crystal; space group; system; functional; remark; result
monoclinic hafnium oxide; -; Si–Sc defect pair (Si(Hf)–Sc(Hf)), 0 charge state, S = 1/2, symmetry close to C1; DD-PBE0 on HSE06 geometries; a lower, rearranged state exists; "N↑ − N↓ summed over all Hf atoms -0.02 electrons; N↑ − N↓ summed over all O atoms 1.02 electrons; N↑ − N↓ summed over all Sc atoms 0.00 electrons; N↑ − N↓ summed over all Si atoms 0.00 electrons"
zircon-type hafnium silicate; -; La–La defect pair (La(Hf)–La(Hf)), paramagnetic S = 1/2 center, net charge -1, roughly C2h geometry; PBEsol on HSE06 geometries; -; "N↑ − N↓ summed over all Hf atoms -0.01 electrons; N↑ − N↓ summed over all La atoms 0.03 electrons; N↑ − N↓ summed over all O atoms 0.98 electrons; N↑ − N↓ summed over all Si atoms -0.01 electrons"
HfZrO4; Pc; La on Zr's site next to Ta on Hf's site, polar orthorhombic phase, Hf and Zr in alternate (001) planes, charge -1, spin 1/2, about C1 symmetry; r2SCAN on HSE06 geometries; -; "N↑ − N↓ summed over all Hf atoms 0.02 electrons; N↑ − N↓ summed over all La atoms 0.00 electrons; N↑ − N↓ summed over all O atoms 0.23 electrons; N↑ − N↓ summed over all Ta atoms 0.64 electrons; N↑ − N↓ summed over all Zr atoms 0.11 electrons"